cubic AlRuCaBaO6 (space group F-43m, #216) / SCAN (remark: not the ground state) / magnetization M 0.3 μB/atom
tetragonal NiCoCaSi2 (space group I-4, #82) / LDA / magnetization M 0.0 μB/atom
tetragonal CuMn4Hf5 (space group P4/mmm, #123), [110] axis strained uniaxially by +2.4% / r2SCAN / magnetization M 0.2 μB/atom
L12 TiCo3 (space group Pm-3m) / PBEsol+SOC / magnetization M 0.6 μB/atom